First-principles data

W2MoSi6 (#12), (100) surface, t_film = 3.9 Å by PET-OMat-S (machine-learned potential) -> E_surf 2.15 J m-2
arsenic triselenide (As2Se3) (#12) by HSE03 -> calculated band gap 0.81 eV; vs lab value: As2Se3 (amorphous): optical gap = 1.75 eV (approximate)
Al4P3As (Amm2), Pb substituting for Al (next to 1 As and 3 P), 1 in 16 by DFT (PBE) (remark: doubtful: it includes the strain energy of another functional's geometry) -> substitutional energy 2.43 eV
niobium (Nb), (001) slab, ~12 Å thick, outermost Nb replaced by Mo by r2SCAN+rVV10 -> density of electronic states g(E) within roughly 0.2 eV on either side of the Fermi level 1.018 states/eV per atom, spin polarization near the Fermi level 8.73 %, largest local magnetic moment (spin contribution) 1.048 μ_B
Ga4TeSeS2, sheet by HSE06 hybrid DFT (remark: doubtful) -> E_vac − E_VBM 6.09 eV
Se (P3121) by r2SCAN+D3(BJ) -> CBM effective mass 0.12 m₀
CSi5 (P3m1), neutral Si vacancy (site 2 of 5), 24-atom cell, Si-rich by PET-OMAD-S (machine-learned potential) -> ΔE_f 1.98 eV
stannite-type copper cadmium tin selenide, neutral Va_Se center, calculated in a cell of 32 atoms by DFT (PBEsol) -> calculated E_LUMO − E_HOMO 0.000 eV
Cu5Zn2 (#12), (001) surface, t_film = 11.6 Å by DFT-LDA (remark: doubtful: it includes the strain energy of another functional's geometry) -> E_surf 2.37 J m-2
chalcopyrite cadmium germanium phosphide, (110) surface, t_film = 4.0 Å by revPBE -> E_vac − E_VBM 5.41 eV
CaPd2Ge2 (I4/mmm), (100) surface, 6.5 Å film by DFT (PBE) -> E_surf 0.94 J m-2
GaAlO3 (R-3), (0001) surface, 8.9 Å film by DFT (PBE) -> average nearest-neighbor distance 1.870 Å, film thickness measured between the outermost atomic centers 6.972 Å, closest atom–atom distance 1.790 Å
Ti4CN3 (#166), O_C center, 1 of 4 replaced by r2SCAN meta-GGA -> density of electronic states g(E) within roughly 0.4 eV on either side of the Fermi level 0.385 states/eV per atom
Zn2GeSiN4 (Pc) by PET-MAD-S 1.6+D3(BJ) (machine-learned potential) -> Hill-averaged shear modulus G_H 112.4 GPa, VRH Young's modulus 282.9 GPa, max. Γ phonon freq. (computed cell) 870.8 cm-1
HfSnO4 (#13), (001) surface, t_film = 7.9 Å by DFT (PBE) -> average nearest-neighbor distance 2.065 Å, film thickness measured between the outermost atomic centers 6.267 Å, closest atom–atom distance 2.060 Å
half-Heusler titanium cobalt antimonide by r2SCAN meta-GGA -> calculated band gap 1.20 eV